Q: What does ωB97M-V/SMD//B3LYP-D4 with no outer waters give for aqueous-phase [Mn(C2H3O2)2(H2O)3] (distorted octahedral, sextet, ligand bound by 3 carboxyl O; ligand, in any protonation state: acetate)?
A: The lowest manganese–carboxyl oxygen Wiberg bond order is 0.15, the WBI_max for Mn–O(carboxyl) is 0.21, the lowest Mn–H2O bond order (Wiberg) is 0.14 and the largest Mn–O(water) Wiberg bond index is 0.15.